Calculations on AlSi$_4$C$_4$N (Pmn2$_1$) with r2SCAN yield a crystal density of 3.23 g/cc, a decomposition energy (negative if stable) of 16 meV/atom and a cohesive energy per atom of 6.30 eV atom⁻¹.
With r2SCAN, we obtain for Sc$_3$HfN$_4$ (R$\bar{3}$m) a crystal density of 6.71 g/cc, a decomposition energy (negative if stable) of 20 meV/atom, a cohesive energy per atom of 6.86 eV atom⁻¹ and a Fermi-level density of states of 0.15 per eV per atom.
Calculations on BeGeSi$_5$N$_8$ (Pm) with r2SCAN yield a crystal density of 3.71 g/cc and a cohesive energy per atom of 5.61 eV atom⁻¹.
With r2SCAN, we obtain for Mg7Nb18O36 (Pm) a crystal density of 5.68 g/cc, a decomposition energy (negative if stable) of 60 meV/atom, a cohesive energy per atom of 6.47 eV atom⁻¹ and a Fermi-level density of states of 0.17 per eV per atom.
Calculations on KInTe2 (R-3m) with r²SCAN+rVV10 yield a crystal density of 5.06 g/cc, a decomposition energy (negative if stable) of 109 meV/atom and a cohesive energy per atom of 2.90 eV atom⁻¹.
With r2SCAN, we obtain for Tb$_6$Mg$_{22}$Zr (R3m) a crystal density of 3.63 g/cc, a decomposition energy (negative if stable) of 51 meV/atom and a Fermi-level density of states of 0.60 per eV per atom.
Calculations on Hf$_4$AsN$_4$Te (P2/m) with r2SCAN yield a crystal density of 10.26 g/cc, a cohesive energy per atom of 6.56 eV atom⁻¹ and a Fermi-level density of states of 0.12 per eV per atom.
Calculations on Na$_6$Ba$_2$SrTe$_6$ (R$\bar{3}$) with PBEsol yield a crystal density of 4.03 g/cc.
Calculations on BiRuS (P2$_1$/c) with r2SCAN yield a crystal density of 9.61 g/cc, a decomposition energy (negative if stable) of -8 meV/atom and a cohesive energy per atom of 4.20 eV atom⁻¹.
With r2SCAN, we obtain for Sc$_2$Nb$_3$Si$_4$ (Cmcm) a crystal density of 5.38 g/cc, a decomposition energy (negative if stable) of 175 meV/atom, a cohesive energy per atom of 5.81 eV atom⁻¹ and a Fermi-level density of states of 0.35 per eV per atom.
With r²SCAN+rVV10, we obtain for LiY$_2$I$_3$ (I4/mmm) a crystal density of 5.02 g/cc, a decomposition energy (negative if stable) of 71 meV/atom and a cohesive energy per atom of 3.58 eV atom⁻¹.
Calculations on KSiAsTe (P2$_1$/c) with r2SCAN yield a crystal density of 3.41 g/cc, a decomposition energy (negative if stable) of 95 meV/atom and a cohesive energy per atom of 3.20 eV atom⁻¹.
With r2SCAN, we obtain for Pb3In2Te3I2 (Cmcm) a crystal density of 5.63 g/cc, a decomposition energy (negative if stable) of 142 meV/atom and a cohesive energy per atom of 2.64 eV atom⁻¹.
Calculations on Sc$_2$Nb$_2$N$_5$H (C2) with r2SCAN yield a crystal density of 5.37 g/cc, a decomposition energy (negative if stable) of 107 meV/atom, a cohesive energy per atom of 6.16 eV atom⁻¹ and a Fermi-level density of states of 0.19 per eV per atom.
With r2SCAN, we obtain for Fe$_2$Co$_3$ (I4/mmm) a crystal density of 8.48 g/cc, a decomposition energy (negative if stable) of 0 meV/atom, a cohesive energy per atom of 4.88 eV atom⁻¹ and a Fermi-level density of states of 0.42 per eV per atom.
Calculations on Y$_2$Co$_{14}$B (P4$_2$/mnm) with r2SCAN yield a crystal density of 7.95 g/cc, a decomposition energy (negative if stable) of 13 meV/atom, a cohesive energy per atom of 4.86 eV atom⁻¹ and a Fermi-level density of states of 0.84 per eV per atom.